First-principles data

crystal  system  method  minimum WBI of the Ca–O bonds to the ligand's carboxyl donor atoms  maximum bond order (Wiberg) between Ca and a coordinated carboxyl O  lowest Ca–OH2 Wiberg bond index  maximum Ca–OH₂ Wiberg bond index
[Ca(C<sub>2</sub>HO<sub>4</sub>)(H<sub>2</sub>O)<sub>6</sub>]+ in water  dodecahedral, singlet, ligand bound by 2 carboxyl O, protonated at carboxyl O; ligand, in any protonation state: oxalate  ωB97M-V/SMD//B3LYP-D4 with no outer waters  0.05  0.07  0.05  0.06